First-principles data

At the r2SCAN meta-GGA level, Li2PbCl4 (space group I-42d) shows an in-plane (ab) hole effective mass of 1.5 m0 and a hole eff. mass (c direction) of 11 m0.
According to r2SCAN meta-GGA, hexagonal Al3RuGd2 (space group P6_3/mmc, no. 194) has an abs(CQ) for Ru of 8.36 MHz, a highest pure quadrupole resonance frequency of ruthenium of 2.51 MHz, an electric field gradient Vzz at Al of -2.17 ×10²¹ V/m², an EFG asymmetry (Al) of 0.08, an abs(CQ) for Al of 7.68 MHz and a highest pure quadrupole resonance frequency of aluminum of 2.30 MHz.
At the r²SCAN+rVV10 level, orthorhombic VSnS3 (space group Pnma, no. 62) shows a volume scaling exponent of the magnetic moment of 0.08 and a bulk modulus −V(∂P/∂V) of 38.9 GPa.
According to HSE06 hybrid DFT, SrIn2UCl8 (space group Pmmm) has a calculated smallest direct band-gap energy Eg,dir of 1.52 eV.
At the r2SCAN meta-GGA level, monoclinic V2ZrLi3Se6 (space group C2/m, no. 12) shows a mh at 10° to [100] of 1.4 m0, a hole mass along the b-axis of 3.0 m0 and a valence-band hole effective mass at an angle of 10° to the reciprocal axis c* of 4.5 m0.
At the r²SCAN+rVV10 level, monoclinic Mg3Se2S (space group Cc, no. 9) shows a C44 of 15.8 GPa, a C55 of 15.7 GPa, a C66 of 21.6 GPa, a C15 of 8.4 GPa, a C25 of -8.2 GPa and a C35 of 0.0 GPa.
According to r2SCAN meta-GGA, NdYS3 (space group Pnma) has a distance between the nearest yttrium and sulfur atoms of 2.74 Å and a distance between the nearest neodymium and sulfur atoms of 2.82 Å.
At the r2SCAN meta-GGA level, hexagonal Ni4Sb3As (space group P-6m2, no. 187) shows an absorption cross section per particle volume (C_abs/V) for a small sphere immersed in water, 400 to 700 nm of 20 μm²/μm³ and an absorption cross section per particle volume (C_abs/V) for a small sphere immersed in water, 700 to 1350 nm of 4.5 μm²/μm³.